{"formula": "Ta3P", "sg": "P42/n", "case": "(001) surface, ending in half a plane of TaP over 2 Ta", "xc": "r2SCAN", "surface energy [J/m2]": 2.67}
{"formula": "triclinic RhCoCa2O6", "sg": "P-1, No. 2", "case": "(010) surface, a half layer of Co termination above O", "xc": "r2SCAN", "surface energy [J/m2]": 1.20}